am-HfO<sub>2</sub> with a surface OH concentration of 6.7 per nm², surface Hf atom (bonded to 6 O, and to O of the adsorbate; 3.2 Å below the adsorbate-free surface's top heavy atom) beside reacted MeSO3H (split into CH3O3S (on Hf) and H (on O)), θ = 0.84 nm⁻²; PBEsol ΔSCF on r2SCAN+rVV10 geometries (remark: its lab check passed, but had no case like this; one small patch, and a learned potential made the glass; its calibration, in a metal, may not carry over; other products may be lower; less sure for a transition metal in a compound); Hf 4f7/2 BE (vs. E<sub>vac</sub> of the adsorbate-free surface, one-point calibration to experiment) 20.50 eV